| formula | symmetry | system | method | result |
|---|---|---|---|---|
| InP3 (indium triphosphide) | R-3m, rhombohedral | (01-12) surface, In termination above P | r2SCAN meta-GGA | work function 4.02 eV |
| Ga2Te3 (gallium sesquitelluride) | Cc, monoclinic | samarium atom occupying a gallium lattice site, site 4a at 0 0.09 0 | r²SCAN+rVV10 with HSE06 band edges | zero phonon line (hole capture at charge -2) 0.86 eV; relaxation energy (hole capture at charge -2) 0.38 eV; mean phonon energy (hole capture at charge -2) 12 meV; lower bound on the Huang Rhys factor (hole capture at charge -2) 32.9; classical barrier to nonradiative capture (hole capture at charge -2) 0.14 eV; emission peak if radiative (hole capture at charge -2) 0.47 eV |